Computed values

With GLLB-SC, we obtain for the (010) surface of YSc2N3 [Immm] (9.4 Å film) a theoretical smallest direct gap of 1.533 eV.
With r²SCAN, we obtain for the (110) facet of WGeSi [I4mm] (11.6 Å thick) (remark: doubtful: it includes the strain energy of another functional's geometry) a surface energy of 2.13 J/m².
Calculations on the (010) surface of GeSi4C [Imm2] (3.7 Å film) with PET-OMat-S (machine-learned potential) yield a surface energy of 1.02 J/m².
With PBE+D3(BJ), we obtain for an ultrathin sheet of WMo2SnTe8 [Pm] (1-layer slab) a cleavage energy of 0.58 J/m².